* HoRh2P2 (#139), temperature: 1600: PET-OMat, by classical dynamics mean linear thermal expansion from 300 K to 1600 K in dynamics under a universal potential 17.6 10⁻⁶/K